BaRu2Ga2B [P4/mmm] / r²SCAN / real dielectric function ε1(633 nm) 5.4 / imaginary permittivity ε″ at 633 nm 14
RhPd3Sn4 [Pm] / r²SCAN / real dielectric function ε1(633 nm) 1.0 / imaginary permittivity ε″ at 633 nm 23